Formula & Case & Functional & Remark & Result \\
\hline
amorphous multicomponent oxide with In, Ga and Zn cations in a mole ratio of 4:1:1 & O atom (of a hydroxyl; neighbours In at 2.18 Å (which has 6 O), In at 2.18 Å (6 O), In at 2.27 Å (6 O); H at 0.980 Å; 0.98 Å from the defect) at interstitial H (charge -1; as a hydroxyl; nearest metals Zn at 2.3 Å, In at 2.5 Å, In at 2.6 Å, In at 2.6 Å and In at 2.8 Å) & HSE06 on r²SCAN geometries & such values missed their lab check; a learned potential made the glass; it may ionize in a larger cell; metals trap two of the electrons, and in HSE06 such forms are almost never as stable as charge +1 & quadrupole coupling C_Q of ¹⁷O -6.19 MHz; field-gradient asymmetry η 0.39 \\
InGaZnO$_4$ (amorphous) & O atom (bonded to 3 In; 3.25 Å from the defect) at an O vacancy (charge 0; the missing O was bonded to 3 In and 1 Ga; nearest metals Ga at 1.8 Å, In at 2.0 Å, In at 2.3 Å, In at 2.6 Å and Ga at 3.6 Å) & HSE06 on r²SCAN geometries & such values missed their lab check; a learned potential made the glass; it may ionize in a larger cell & quadrupole coupling C_Q of ¹⁷O 4.75 MHz \\
amorphous multicomponent oxide with In, Ga and Zn cations in a mole ratio of 5:1:3 & O atom (bonded to 3 In and 1 Zn at 1.95 to 2.21 Å), undefected host, quenched structure no. 1 & r²SCAN & such values missed their lab check; a learned potential made the glass; the sign means little, as η is near 1 & quadrupole coupling C_Q of ¹⁷O 1.82 MHz; field-gradient asymmetry η 0.99 \\
amorphous In-Ga-Zn oxide (In:Ga:Zn = 4:2:3) & O atom (bonded to 3 In and 1 Zn at 2.07 to 2.20 Å), defect-free, quenched sample 1 & LAK on r²SCAN geometries & such values missed their lab check; a learned potential made the glass & quadrupole coupling C_Q of ¹⁷O -1.85 MHz \\
amorphous multicomponent oxide with In, Ga and Zn cations in a mole ratio of 1:3:6 & O atom (bonded to 2 In and 1 Zn; 3.05 Å from the defect) at interstitial H (charge -1; as a hydroxyl; nearest metals Ga at 2.4 Å, Zn at 2.6 Å, In at 2.7 Å, In at 2.7 Å and Zn at 3.0 Å) & HSE06 on r²SCAN geometries & such values missed their lab check; a learned potential made the glass; metals trap two of the electrons, and in HSE06 such forms are almost never as stable as charge +1; the sign means little, as η is near 1 & quadrupole coupling C_Q of ¹⁷O -4.81 MHz \\
non-crystalline Ga-Zn oxide of metal composition Ga:Zn = 1:2 & O atom (bonded to 4 Zn; 2.93 Å from the defect) at interstitial H (charge -1; as a hydroxyl; nearest metals Zn at 2.4 Å, Ga at 2.4 Å, Zn at 2.4 Å, Zn at 2.7 Å and Zn at 2.7 Å) & r²SCAN & such values missed their lab check; a learned potential made the glass; metals trap two of the electrons, and in HSE06 such forms are almost never as stable as charge +1; the sign means little, as η is near 1 & quadrupole coupling C_Q of ¹⁷O -1.63 MHz; field-gradient asymmetry η 0.94 \\
amorphous In-Ga-Zn oxide (In:Ga:Zn = 2:1:1) & O atom (bonded to 1 In, 1 Ga and 1 Zn; 1.66 Å from the defect) at interstitial H (charge -1; as a hydroxyl; nearest metals In at 2.6 Å, In at 2.6 Å, Ga at 2.6 Å, In at 3.0 Å and In at 3.1 Å) & HSE06 on r²SCAN geometries & such values missed their lab check; a learned potential made the glass; it may ionize in a larger cell; metals trap two of the electrons, and in HSE06 such forms are almost never as stable as charge +1; includes a lasting rearrangement of the glass & quadrupole coupling C_Q of ¹⁷O 1.67 MHz \\
amorphous multicomponent oxide with In, Ga and Zn cations in a mole ratio of 3:2:1 & O atom (bonded to 2 In, 1 Ga and 1 Zn; to 2 In and 1 Ga without the defect; 3.04 Å from the defect) at an O vacancy holding two H (charge 0; as two H on metals; the missing O was bonded to 2 In, 1 Ga and 1 Zn; nearest metals Zn at 1.9 Å, Ga at 2.1 Å, In at 2.5 Å, In at 3.1 Å and In at 3.6 Å) & LAK on r²SCAN geometries & such values missed their lab check; a learned potential made the glass & quadrupole coupling C_Q of ¹⁷O 3.47 MHz \\
non-crystalline In-Zn oxide of metal composition In:Zn = 1:5 & O atom (bonded to 3 In and 1 Zn at 2.07 to 2.20 Å), undefected host, quenched structure no. 2 & r²SCAN & such values missed their lab check; a learned potential made the glass & quadrupole coupling C_Q of ¹⁷O 2.78 MHz; field-gradient asymmetry η 0.29 \\
amorphous multicomponent oxide with In, Ga and Zn cations in a mole ratio of 10:1:1 & O atom (bonded to 3 In at 2.09 to 2.10 Å), undefected host, quenched structure no. 2 & LAK on r²SCAN geometries & such values missed their lab check; a learned potential made the glass & quadrupole coupling C_Q of ¹⁷O 3.75 MHz \\
amorphous multicomponent oxide with In, Ga and Zn cations in a mole ratio of 3:1:2 & O atom (bonded to 1 In, 1 Ga and 1 Zn at 1.83 to 2.04 Å), undefected host, quenched structure no. 5 & r²SCAN & such values missed their lab check; a learned potential made the glass & quadrupole coupling C_Q of ¹⁷O 3.96 MHz; field-gradient asymmetry η 0.59 \\
amorphous multicomponent oxide with In, Ga and Zn cations in a mole ratio of 3:1:1 & O atom (bonded to 1 In, 1 Ga and 1 Zn at 1.87 to 2.10 Å), undefected host, quenched structure no. 4 & r²SCAN & such values missed their lab check; a learned potential made the glass & quadrupole coupling C_Q of ¹⁷O 4.22 MHz; field-gradient asymmetry η 0.25 \\
non-crystalline In-Ga oxide of metal composition In:Ga = 1:1 & O atom (bonded to 1 In and 2 Ga; to 1 In and 3 Ga without the defect; 3.25 Å from the defect) at interstitial H (charge +1; as a hydroxyl; nearest metals Ga at 2.4 Å, In at 2.7 Å, Ga at 2.8 Å, In at 2.9 Å and In at 3.1 Å) & HSE06 on r²SCAN geometries & such values missed their lab check; a learned potential made the glass; includes a lasting rearrangement of the glass & quadrupole coupling C_Q of ¹⁷O 3.94 MHz \\
non-crystalline In-Ga oxide of metal composition In:Ga = 3:1 & O atom (bonded to 2 In and 2 Ga; to 1 In and 2 Ga without the defect; 2.63 Å from the defect) at an O vacancy holding one H (charge -1; as H on metal; the missing O was bonded to 1 In and 2 Ga; nearest metals Ga at 1.7 Å, Ga at 1.9 Å, In at 2.0 Å, In at 3.2 Å and Ga at 3.2 Å) & HSE06 on r²SCAN geometries & such values missed their lab check; a learned potential made the glass; it may ionize in a larger cell; metals trap two of the electrons, and in HSE06 such forms are almost never as stable as charge +1 & quadrupole coupling C_Q of ¹⁷O -2.36 MHz \\
amorphous multicomponent oxide with In, Ga and Zn cations in a mole ratio of 1:1:2 & O atom (bonded to 1 In and 3 Zn; 3.71 Å from the defect) at an O vacancy holding one H (charge -1; as H on metal; the missing O was bonded to 1 In, 1 Ga and 2 Zn; nearest metals Zn at 2.0 Å, Ga at 2.0 Å, In at 2.1 Å, Zn at 2.3 Å and Zn at 3.4 Å) & HSE06 on r²SCAN geometries & such values missed their lab check; a learned potential made the glass; it may ionize in a larger cell; metals trap two of the electrons, and in HSE06 such forms are almost never as stable as charge +1; the sign means little, as η is near 1 & quadrupole coupling C_Q of ¹⁷O -2.34 MHz \\
non-crystalline Ga-Zn oxide of metal composition Ga:Zn = 1:5 & O atom (bonded to 4 Zn at 1.93 to 2.05 Å) (the higher in coupling of 2 such), undefected host, quenched structure no. 2 & r²SCAN with semicore states & such values missed their lab check; a learned potential made the glass & quadrupole coupling C_Q of ¹⁷O 1.57 MHz \\
non-crystalline In-Zn oxide of metal composition In:Zn = 1:1 & O atom (bonded to 1 In and 3 Zn; 2.96 Å from the defect) at an O vacancy holding one H (charge -1; as H on metal; the missing O was bonded to 1 In and 3 Zn; nearest metals Zn at 1.8 Å, Zn at 2.1 Å, In at 2.2 Å, Zn at 2.4 Å and Zn at 3.3 Å) & HSE06 on r²SCAN geometries & such values missed their lab check; a learned potential made the glass; it may ionize in a larger cell; metals trap two of the electrons, and in HSE06 such forms are almost never as stable as charge +1 & quadrupole coupling C_Q of ¹⁷O 3.15 MHz \\
amorphous multicomponent oxide with In, Ga and Zn cations in a mole ratio of 2:1:2 & O atom (bonded to 1 In and 3 Zn at 1.91 to 2.15 Å), undefected host, quenched structure no. 3 & r²SCAN & such values missed their lab check; a learned potential made the glass; the sign means little, as η is near 1 & quadrupole coupling C_Q of ¹⁷O 2.49 MHz; field-gradient asymmetry η 0.90 \\
amorphous Ga2O3 & O atom (bonded to 4 Ga; to 3 Ga without the defect; 3.56 Å from the defect) at interstitial H (charge -1; as a hydroxyl; nearest metals Ga at 2.4 Å, Ga at 2.5 Å, Ga at 2.5 Å, Ga at 2.6 Å and Ga at 2.7 Å) & HSE06 on r²SCAN geometries & such values missed their lab check; a learned potential made the glass; metals trap two of the electrons, and in HSE06 such forms are almost never as stable as charge +1; includes a lasting rearrangement of the glass & quadrupole coupling C_Q of ¹⁷O 2.80 MHz \\
non-crystalline In-Zn oxide of metal composition In:Zn = 5:1 & O atom (bonded to 3 In and 1 Zn at 2.08 to 2.37 Å), undefected host, quenched structure no. 1 & r²SCAN & such values missed their lab check; a learned potential made the glass & quadrupole coupling C_Q of ¹⁷O 1.28 MHz; field-gradient asymmetry η 0.87 \\
amorphous multicomponent oxide with In, Ga and Zn cations in a mole ratio of 1:3:2 & O atom (bonded to 2 Ga and 1 Zn at 1.85 to 1.98 Å) (the higher in coupling of 2 such), undefected host, quenched structure no. 1 & r²SCAN & such values missed their lab check; a learned potential made the glass & quadrupole coupling C_Q of ¹⁷O 4.91 MHz; field-gradient asymmetry η 0.15 \\
amorphous multicomponent oxide with In, Ga and Zn cations in a mole ratio of 1:2:1 & O atom (neighbours Ga at 1.84 Å (which has 5 O), Zn at 1.96 Å (4 O), In at 2.10 Å (5 O); 2.51 Å from the defect) at an O vacancy holding one H (charge -1; as H on metal; the missing O was bonded to 3 Ga; nearest metals In at 1.6 Å, Zn at 1.7 Å, In at 2.6 Å, Ga at 2.7 Å and Zn at 3.9 Å) & LAK on r²SCAN geometries & such values missed their lab check; a learned potential made the glass; metals trap two of the electrons, and in HSE06 such forms are almost never as stable as charge +1; the sign means little, as η is near 1 & quadrupole coupling C_Q of ¹⁷O 2.77 MHz; field-gradient asymmetry η 0.86 \\
amorphous multicomponent oxide with In, Ga and Zn cations in a mole ratio of 1:4:1 & O atom (bonded to 3 Ga; 2.96 Å from the defect) at an O vacancy (charge 0; the missing O was bonded to 3 Ga; nearest metals Ga at 1.5 Å, Ga at 1.7 Å, Ga at 2.3 Å, Ga at 3.1 Å and Zn at 3.1 Å) & HSE06 on r²SCAN geometries & such values missed their lab check; a learned potential made the glass & quadrupole coupling C_Q of ¹⁷O 5.08 MHz \\